DFT results

According to HISS, V_Ga near the Si3N4/Al0.25Ga0.75N interface on the polar faces of Al0.25Ga0.75N (at 5.8 Å into Al0.25Ga0.75N off interface 1, the Al0.25Ga0.75N (0001) metal-polar face bordering Si3N4, with bonds to 4 N) (remark: one site in one model; the defect moves or rebonds away from this site; the same calculation in HSE06 missed its lab check) has a +4/+3 trap level above the Al0.25Ga0.75N valence band edge of 0.64 eV, a +3/+2 trap level above the Al0.25Ga0.75N valence band edge of 1.51 eV and a +2/0 trap level above the Al0.25Ga0.75N valence band edge of 1.51 eV.